crystal & system & functional & remark & result \\
\hline
H_i at the CoSi2(111)/3C-SiC(111) CSL interface (both surfaces Si-terminated) & areal solute density 1/1.10 nm⁻², commensurate 9:13 surface cells, θ = 13.9°, ε(SiC) = 1.5%, 1.5% & r2SCAN & not checked against measurements; an idealized interface, with no sites tried inside the SiC & E_seg^FS, interstitial solute from bulk CoSi2 to the CoSi2 fracture surface (negative = bound) -1.49 eV \\
interfacial nitrogen interstitial in coincidence-matched CoSi2(111)/Ti(0001) with the CoSi2 slab terminated by Si & area per solute 0.86 nm², surface cell ratio 7:12, relative rotation 10.9°, residual Ti strain -2.2% / -2.2% & r2SCAN & not checked against measurements; an idealized interface, with no sites tried inside the Ti; the partner has distorted; the fracture surfaces are metastable; the host has moments that may be an artifact; the interface was relaxed in a higher electronic state; the conductor would break within itself first & free-surface segregation energy from an interstitial site in bulk CoSi2 (negative if bound) (solute on the Ti fracture surface) -5.34 eV \\
interstitial B at the coincidence interface of Si-terminated CoSi2(111) with Ru(0001) & one solute atom per 0.86 nm², matched at 7:13 surface cells, rotated by 5.2°, Ru strained by 2% and 2% & r2SCAN & not checked against measurements; an idealized interface, with no sites tried inside the Ru; the conductor would break within itself first & free-surface segregation energy from an interstitial site in bulk CoSi2 (negative if bound) (solute on the Ru fracture surface) -2.84 eV \\
interstitial hydrogen at the coincidence interface joining Si-terminated CoSi2(111) and Ta-terminated WC-type TaN(0001) & areal solute density 1/0.86 nm⁻², commensurate 7:12 surface cells, θ = 10.9°, ε(TaN) = -2.2%, -2.2% & r2SCAN & not checked against measurements; an idealized interface, with no sites tried inside the TaN; the conductor would break within itself first & E_seg^FS, interstitial solute from bulk CoSi2 to the CoSi2 fracture surface (negative = bound) -1.44 eV \\